r2SCAN+U run on cubic Cu3MoO6 in Ia-3 finished: largest atomic moment = 0.68 μB, magnetisation = 0.00 T, lead of parallel spins over the best other order = -5 meV per magnetic atom
r2SCAN run on SmAu2Sn in Fm-3m finished: density = 12.46 g/cm³, states at Fermi level = 0.311 per eV per atom
r2SCAN run on rhombohedral CoBe4B in R3m finished: volume = 7 Å³ per atom
r2SCAN0 run on SrMg2O3 in Immm finished: theoretical band gap = 6.3 eV
HSE06 run on Ba2MgCd3As4 in P-4m2, carriers: both finished: least vertical distance from the electrons' band to the next, near its edge, in HSE06, up to 5 eV = 0.05 eV, hole mass in HSE06, in the lightest direction = 0.09 mₑ, hole mass in HSE06, in the heaviest direction = 1.25 mₑ, assured density-of-states mass of the holes in HSE06 = 0.51 mₑ, complexity factor of the holes in HSE06 = 3.2, assured complexity factor of the holes in HSE06 = 3.2
HSE06 run on monoclinic Cu2NiGeO4 in C2/m finished: energy of formation = -1.2 eV per atom
PBEsol run on tetragonal Ni3InGa2 in P4/mmm finished: volume = 13 Å³ per atom
HSE06 run on hexagonal Ca2ZnSiTe in P63/mmc, temperature: 300 finished: share of the heat-carrying phonons' scattering that is by four-phonon collisions at 300 K by the Boltzmann equation in HSE06 = 6.4 %, free path beyond which half of the heat is carried at 300 K by the Boltzmann equation in HSE06 = 23.6 nm
DD-r2SCANH with spin-orbit coupling run on rhombohedral GaSbSe3 in R3m finished: theoretical band gap = 0.8 eV
HSE06 run on monoclinic Cs2La2(SeO3)(TeO3)I4 in Pm finished: net moment = 0.0 μB per atom
r2SCAN run on MgTiO3 in R-3c finished: energy of formation = -3.1 eV per atom [experimental value: MgTiO3 (geikielite, rhombohedral, R-3): formation enthalpy -1573 kJ/mol (298 K)]
r2SCAN+DMFT at 600 K with U = 8 eV and no U on the anions, paramagnetic, from the conductivity under 0.5 eV run on monoclinic Ti2O3 in C2/c, u: 8.0, double counting: following, bands: r2scan, kelvin: 600, wavelength: 633 (remark: as a metal, which may be false) finished: plasma energy of the conductivity under 0.5 eV by DMFT = 2.69 eV
HSE06 run on B4O3N2 in P1 finished: theoretical band gap = 6.2 eV
r2SCAN run on trigonal Sc2Mg12N3 in P3m1 finished: resistivity at 300 K of a square wire 8 nm wide in r2SCAN, with any correction for spin-orbit coupling = 27.0 μΩ cm, Drude lifetime of the electrons at 300 K in r2SCAN, with any correction for spin-orbit coupling = 17.7 fs, phonon-limited resistivity at 77 K by Ziman's formula in r2SCAN, with any correction for spin-orbit coupling = 2.45 μΩ cm, plasma energy in r2SCAN, with any correction for spin-orbit coupling = 3.45 eV, rise of the phonon-limited resistivity with temperature at 300 K in r2SCAN, with any correction for spin-orbit coupling = 0.399 % per K, ratio of the highest to the lowest resistivity by direction = 40.65
r2SCAN run on orthorhombic DyNiAl4 in Cmcm finished: spin polarisation of the current, negative for the minority spin = 0.00 %, lowest plasma frequency of any direction = 2.95 eV, highest plasma frequency of any direction = 5.18 eV, resistivity times mean free path = 16.7 10⁻¹⁶ Ω m², resistivity times mean free path, along the best axis = 12.3 10⁻¹⁶ Ω m², resistivity times mean free path, along the worst axis = 32.9 10⁻¹⁶ Ω m²
r2SCAN, quasi-harmonic to first order run on hexagonal LaCoTeO6 in P6322 finished: mean linear thermal expansion at 300 K by r2SCAN = 4.1 10⁻⁶/K, mean linear thermal expansion from 300 to 1000 K by r2SCAN = 5.3 10⁻⁶/K, mean Grüneisen parameter at 300 K by r2SCAN = 0.79, thermal pressure coefficient at 300 K by r2SCAN = 1.83 MPa/K
r2SCAN, from the Fermi surface run on NaBa2Nb4O12 in P4/mmm finished: mean plasma frequency = 2.88 eV
HSE06 run on Ba2Zr7O16 in R-3 finished: theoretical band gap = 5.4 eV
r2SCAN+rVV10 run on orthorhombic CoAsS in Pmn21 finished: energy of formation = -0.5 eV per atom
r2SCAN+rVV10 run on Pt4Ge3Bi2Te3 in R3 finished: volume = 22 Å³ per atom
r2SCAN run on triclinic Ca4Cu3NiV4O16(OH)4 in P-1 (remark: the magnetic order is undecided) finished: net moment = 0.0 μB per atom
r2SCAN, with independent particles run on cubic Lu4Ir7As6 in Im-3m finished: film's extinction coefficient k at 365 nm = 2.27, film's refractive index n at 365 nm = 2.98
HSE06 run on LiBiS2 in P3m1 finished: theoretical least direct gap = 2.41 eV, theoretical band gap with spin-orbit coupling = 1.55 eV
r2SCAN run on B2 NiAl finished: share of the positive part of the expansion at 300 K that modes with a negative Grüneisen parameter cancel, by r2SCAN = 0.00 %, mean linear thermal expansion at 300 K in the full quasi-harmonic approximation by r2SCAN = 12.0 10⁻⁶/K, mismatch between 21 × 10⁻⁶/K and the mean linear thermal expansion at 300 K by r2SCAN = 9.6 10⁻⁶/K [experimental value: linear thermal expansion coefficient 14.5 10⁻⁶/K (mean up to 600 C)]
r2SCAN run on Ta2V3Si in P63/mmc finished: root-mean-square Fermi velocity = 2.76 10⁵ m/s, plasma frequency along a = 3.12 eV, plasma frequency along b = 3.12 eV, plasma frequency along c = 4.02 eV
r2SCAN run on trigonal LiAl2O4H in P-3m1 finished: density = 3.35 g/cm³, cohesive energy = 5.52 eV/atom
r2SCAN run on monoclinic Bi2HgO4 in C2/m finished: electronic permittivity by r2SCAN = 5.78
r2SCAN, from the optical spectrum run on monoclinic Sm4TaN5 in C2/m finished: plasma energy of the free electrons = 4.41 eV
PBEsol run on YCo2Si2 in I4/mmm finished: theoretical band gap = 0.0 eV
r2SCAN run on cubic Pd3ThSe4 in Pm-3n finished: density = 8.24 g/cm³, energy above competing phases = 31 meV/atom, cohesive energy = 4.49 eV/atom, states at Fermi level = 0.33 per eV per atom
r2SCAN run on Ba2PdO3 in Immm finished: theoretical least direct gap = 0.81 eV
r2SCAN+U run on Na2VMoO6 in P1 finished: density = 4.32 g/cm³, energy above competing phases = 63 meV/atom